DFT results

Compound & Symmetry & Case & Functional & Result \\
\hline
TiWGe & #189 & +1% (11-20) biaxial strain, out-of-plane dimension fixed & revPBE & computed band gap 0.0 eV \\
Ga$_{5}$AlP$_{6}$ & #6 & +1.5% (001) biaxial strain & DFT-PBEsol & computed smallest direct gap 1.389 eV \\
2H-Ge & - & -1.5% [11-20] uniaxial strain & PET-OMAD-S (machine-learned potential) & energy relative to the unstrained cell 1.910 meV/atom; uniaxial stress, positive in tension -1.782 GPa \\
LiCuInS$_{3}$ & #44 & pressurized to 6 GPa & LAK & density of states within about 0.2 eV of the Fermi level 0.362 states/eV per atom \\